First-principles data

Formula  Symmetry  Case  Theory  Remark  Result
PbSnSSe  P2/m  uniaxial [100] strain of -1.5%, laterally clamped  DFT (r2SCAN)  -  strain energy 1.719 meV atom⁻¹; uniaxial tensile stress (negative in compression) -1.393 GPa
CaHfGeO5  C2/c  under biaxial strain of +3% in the (001) plane, other dimensions fixed  DFT (r2SCAN)  -  strain energy 19.55 meV atom⁻¹; mean in-plane normal stress in the tension-positive convention 7.336 GPa
Mg2CdHg4S7  R3m  +1.5% biaxial strain in the (0001) plane, other dimensions held  DFT (r2SCAN)  -  strain energy 4.639 meV atom⁻¹; mean in-plane normal stress in the tension-positive convention 1.921 GPa
ordered InSb0.75P0.25  Cm  uniaxial [001] strain of +2%, laterally clamped  DFT (r2SCAN)  -  strain energy 3.151 meV atom⁻¹; uniaxial tensile stress (negative in compression) 1.548 GPa
TiIrCoGe  I-4m2  +2% uniaxial strain along [001], other dimensions held  r2SCAN+rVV10  -  strain energy 5.923 meV atom⁻¹; uniaxial tensile stress (negative in compression) 7.084 GPa
cesium strontium fluoride Cs2SrF4  I4/mmm  (001) in-plane biaxial strain of -1%  DFT (r2SCAN)  -  strain energy 1.151 meV atom⁻¹; mean in-plane normal stress in the tension-positive convention -0.790 GPa
Zn5S2Se3  Imm2  +1.2% uniaxial strain along [010]  Stillinger-Weber (force field)  -  strain energy 0.796 meV atom⁻¹; uniaxial tensile stress (negative in compression) 0.998 GPa
wurtzite ZnO  P63mc  +2% uniaxial strain along [11-20]  Tersoff (force field)  -  strain energy 0.890 meV atom⁻¹; uniaxial tensile stress (negative in compression) 0.768 GPa
In5GaAs3PSb2  P1  (010) in-plane biaxial strain of -1.2%  DFT (PBEsol)  -  strain energy 1.896 meV atom⁻¹; mean in-plane normal stress in the tension-positive convention -0.909 GPa
rubidium sodium zinc sulfide RbNaZnS2  C2/c  shear strain of +1.8% between the [010] and [100] directions  DFT (r2SCAN)  -  strain energy 0.388 meV atom⁻¹; shearing stress (τ) 0.272 GPa
monoclinic In2Ge2O7  -  (001) in-plane biaxial strain of +0.5%  PET-OMAD-S (machine-learned potential)  -  strain energy 0.354 meV atom⁻¹; mean in-plane normal stress in the tension-positive convention 0.880 GPa
FeRhCoSi  F-43m  +2% uniaxial strain along [001]  MACE-MPA-0 (machine-learned potential)  -  strain energy 1.053 meV atom⁻¹; uniaxial tensile stress (negative in compression) 1.264 GPa
MgAl2TiO6  R3  -2.4% uniaxial strain along [0001]  DFT (PBEsol)  -  strain energy 5.024 meV atom⁻¹; uniaxial tensile stress (negative in compression) -7.173 GPa
L12 TiCo3  Pm-3m  -2.4% biaxial strain in the (111) plane  DFT (PBEsol)  doubtful: the cells may be in different spin or electronic states, so their differences needn't come from the stated change  strain energy 8.533 meV atom⁻¹; mean in-plane normal stress in the tension-positive convention -10.71 GPa
NiPtCu8  P4/m  -0.8% biaxial strain in the (001) plane  PET-MAD-S 1.6 (machine-learned potential)  -  strain energy 0.837 meV atom⁻¹; mean in-plane normal stress in the tension-positive convention -1.466 GPa
3C-SiC  -  under biaxial strain of +4.5% in the (111) plane, other dimensions fixed  WC  -  strain energy 70.18 meV atom⁻¹; mean in-plane normal stress in the tension-positive convention 21.90 GPa